Calculated properties

Q: What does r2SCAN shifted to the HSE06 gap give for InGa3N4 in Cm?
A: The static refractive index n(0) is 2.33, the electronic dielectric constant is 5.41, the refractive index n (λ = 589 nm) is 2.50, the double refraction at long wavelengths is 0.041, the birefringence at 589 nm is 0.037 and the photon energy hν at the 1 per micron onset of direct absorption is 2.27 eV.